{"compound": "4H-carborundum", "system": "Co interstitial defect, 4H polytype, charge 0, spin 1/2, about Cs symmetry, nucleus: Co with 4 C at 1.94 to 2.03 Å and 6 Si at 2.20 to 2.32 Å, part of the defect and with the most spin", "method": "DD-PBE0 on HSE06 geometries", "remark": "transition-metal guests' couplings missed their lab check; this charge is never the stable one; the orbital term is left out, and may be large", "A_iso(⁵⁹Co) [MHz]": -110, "anisotropic ⁵⁹Co hyperfine parameter b (A∥ = a + 2b) [MHz]": -117}
{"compound": "monoclinic hafnium(IV) oxide", "system": "Co interstitial defect, charge +3, spin 1, about Ci symmetry, nucleus: Co with 4 O at 1.82 to 1.84 Å and 2 Hf at 2.59 Å, part of the defect and with the most spin", "method": "r2SCAN on HSE06 geometries", "remark": "transition-metal guests' couplings missed their lab check; the orbital term is left out, and may be large; in a test radical the isotropic part was over 25% off the all-electron value", "A_iso(⁵⁹Co) [MHz]": 90.5, "anisotropic ⁵⁹Co hyperfine parameter b (A∥ = a + 2b) [MHz]": -22.2}
{"compound": "gallium mononitride", "system": "Co replacing Ga, charge 0, spin 2, about Cs symmetry, nucleus: Co with 4 N at 1.94 to 1.96 Å, part of the defect and with the most spin", "method": "PBEsol on HSE06 geometries", "remark": "transition-metal guests' couplings missed their lab check; not a gapped ground state in this method; the orbital term is left out, and may be large", "A_iso(⁵⁹Co) [MHz]": -92.3, "anisotropic ⁵⁹Co hyperfine parameter b (A∥ = a + 2b) [MHz]": 5.89}
{"compound": "indium gallium zinc oxide", "space_group": "P2/m", "system": "Co replacing Ga, Ga and Zn ordered in rows, charge 0, spin 2, about Cs symmetry, nucleus: Co with 5 O at 1.87 to 2.16 Å, part of the defect and with the most spin", "method": "r2SCAN on HSE06 geometries", "remark": "transition-metal guests' couplings missed their lab check; the orbital term is left out, and may be large; in a test radical the isotropic part was over 25% off the all-electron value", "A_iso(⁵⁹Co) [MHz]": -131, "anisotropic ⁵⁹Co hyperfine parameter b (A∥ = a + 2b) [MHz]": 38.5}
{"compound": "diamond cubic Si", "space_group": "Fd-3m", "system": "Co on Si's site, charge 0, spin 1/2, about C3v symmetry, nucleus: Co with 4 Si at 2.31 to 2.33 Å, part of the defect and with the most spin", "method": "r2SCAN on HSE06 geometries", "remark": "transition-metal guests' couplings missed their lab check; not fully relaxed; may be spin-contaminated; the orbital term is left out, and may be large; in a test radical the isotropic part was over 25% off the all-electron value", "A_iso(⁵⁹Co) [MHz]": -28.4, "anisotropic ⁵⁹Co hyperfine parameter b (A∥ = a + 2b) [MHz]": 73.0}